r2SCAN predicts that cubic HfTaMn2 (Fm-3m) (remark: doubtful: it includes the strain energy of another functional's geometry) has an energy relative to the P4/mmm ordering of 5.999 meV/atom.
mBEEF gives tetragonal SbSeO (I4/mmm) (constrained to the BiSeO lattice) a theoretical band gap of 0.28 eV.
PBEsol gives tetragonal Ti4Ni (I4/m) a ΔH_f of -0.15 eV/atom.
TM predicts that tetragonal Cd4MnSe4Te (I-4) has a net magnetic moment μ of 0.50 Bohr magnetons per atom.
r2SCAN gives orthorhombic Ca8Mg6AlCd (Cmmm) an electronic density of states near the Fermi level (within about 0.4 eV) of 0.685 states/eV per atom.
PBEsol predicts that orthorhombic NaCu3ZrSe2S2 (Cmm2) (remark: without LO-TO splitting) has a highest optical phonon frequency at Γ of 441 cm⁻¹.
SevenNet-0 (machine-learned potential) gives cubic ordered MnSe0.75S0.25 (P-43m) (remark: not the ground state) an average volume per atom of 25.4 A^3/atom.
r2SCAN gives SiSn (P4122) (+1.8% shear strain between [100] and [001]) a mean nearest-neighbor separation of 2.518 Å, a distance from tin to the closest atom in its first coordination shell of 2.602 Å and a first-shell Sn bond distance (max.) of 2.757 Å.
r2SCAN gives hexagonal Pd2Al3 (P6_3/mmc) (pressurized to 6 GPa) an electronic density of states near the Fermi level (within about 0.2 eV) of 0.367 states/eV per atom.
HSE06 gives tetragonal CuFeBi (P4/nmm) (uniaxial strain ε = -0.8% along [001]) an electronic density of states near the Fermi level (within about 0.2 eV) of 0.251 states/eV per atom, a spin polarization around the Fermi energy of 3.02 % and a maximum spin magnetic moment on a single atom of 3.083 μ_B.
PBEsol predicts that tetragonal VPO5 (P4/nmm) (initial space group P4/nmm) has a ΔH_f of -2.31 eV/atom. Measurements on VPO5 (phase not stated) find a formation enthalpy of -1658.5 kJ/mol, or -2.4556 eV/atom (298 K).
BEEF-vdW predicts that tetragonal Li2MgGeTe4 (I-4) has a theoretical minimum vertical band gap of 1.243 eV.
HSE06 predicts that orthorhombic LaCoRhPt3 (Imma) (remark: not the ground state) has a ΔH_f of -0.79 eV/atom.
PET-OMat-S (machine-learned potential) predicts that tetragonal Ba2VO4 (I4/mmm) has a Voigt–Reuss–Hill shear modulus of 45.88 GPa, a Hill Young's modulus E_H of 117.5 GPa, an elastic constant C11 of 159.9 GPa, an elastic constant C12 of 57.50 GPa, an elastic constant C13 of 55.26 GPa and an elastic constant C33 of 147.4 GPa.
PBEsol gives FePt5Zn4 (P4/mmm) a net magnetic moment μ of 0.35 Bohr magnetons per atom.
r2SCAN predicts that monoclinic ordered Ba0.5Ca0.5Cu2O3 (P2_1/m) (constrained to the CaPbCu4O6 lattice) has a theoretical band gap of 0.00 eV.